ZnV2O6 (C2), neutral H interstitial, 36-atom cell, from the pure elements
functional: vdW-DF2
remark: doubtful: it includes the strain energy of another functional's geometry
formation energy: -0.14 eV

Ga2AlAs3 (I-4m2), neutral Ga antisite on the Al site (Ga_Al), relative to the pure elements, supercell of 54 atoms
functional: SevenNet-l3i5 (machine-learned potential)
formation energy: 0.30 eV

AlRu2Nb (Fm-3m), neutral Ru antisite on the Al site (Ru_Al), relative to the pure elements, supercell of 32 atoms
functional: r²SCAN
formation energy: 3.77 eV

ordered MgSn0.5Si0.5N2 (I-4), neutral Mg antisite on the Si site (Mg_Si), relative to the pure elements, supercell of 40 atoms
functional: PET-OMat-S (machine-learned potential)
formation energy: 5.41 eV

Sn3TiS8 (R-3m), neutral missing Sn atom (V_Sn), relative to the pure elements, supercell of 24 atoms
functional: PBEsol
formation energy: 1.90 eV

IrO2 (P42/mnm), neutral O vacancy, 24-atom cell, O-rich
functional: r²SCAN
remark: doubtful: it includes the strain energy of another functional's geometry
formation energy: 3.60 eV

Bi4YLaLi6 (P2/m), neutral Y antisite on the Li site (Y_Li) (site 3 of 4), relative to the pure elements, supercell of 24 atoms
functional: PBE
formation energy: 0.30 eV

NiTiGe (Pnma), neutral missing Ge atom (V_Ge), relative to the pure elements, supercell of 24 atoms
functional: PET-OMat-S (machine-learned potential)
formation energy: 2.98 eV